| Compound | System | Theory | Remark | Calculated E_g^dir [eV] |
|---|---|---|---|---|
| GaS (gallium monosulfide) | two-dimensional (2D) nanosheet, 2L, parallel orientation, S eclipsing S | revPBE+D3(BJ) | - | 2.461 |
| MoTe2 (molybdenum(IV) telluride) | two-dimensional (2D) nanosheet, bilayer, parallel stacking, Te above a hollow site | LDA | - | 1.106 |
| WS2 (tungsten(IV) sulfide) | two-dimensional (2D) nanosheet, bilayer, 180° twist, S on top of S | PBE | - | 1.951 |
| SSeSn | two-dimensional (2D) nanosheet, 180°-twisted bilayer, S-on-Se stacking | HSE03 | - | 1.569 |
| PtSe2 (platinum(IV) selenide) | two-dimensional (2D) nanosheet, bilayer, one layer rotated by 180°, Se over deeper-lying Se | HSE06@PBE | - | 1.620 |
| InTe (indium(II) telluride) | two-dimensional (2D) nanosheet | HSE06@PBE | - | 2.356 |
| CdCl2 (cadmium dichloride) | two-dimensional (2D) nanosheet | LDA | - | 3.909 |
| STeW | two-dimensional (2D) nanosheet, 180°-twisted bilayer, S-on-Te stacking | LDA | doubtful: the gap is so narrow that the bands may be crossed or inverted | 0.504 |
| SnS2 (stannic sulfide) | two-dimensional (2D) nanosheet, bilayer, 180° twist, S on top of S | HSE06 | - | 2.585 |
| MgCl2 (anhydrous magnesium chloride) | two-dimensional (2D) nanosheet, bilayer, 180° twist, Cl on top of Cl | HSEsol | - | 7.223 |
| SbScTe3 | two-dimensional (2D) nanosheet, 180°-twisted bilayer, Te-on-Sb stacking | HSE06 | doubtful: the step to a band edge, which was taken from another method's bands, may not hold here | 0.285 |
| ordered In0.5Ga0.5S | two-dimensional (2D) nanosheet, bilayer, parallel stacking, S above subsurface S | HSE06+D3(BJ) | - | 2.274 |
| GaInSeTe | two-dimensional (2D) nanosheet, 180°-twisted bilayer, Te-on-In stacking | HSEsol | - | 1.735 |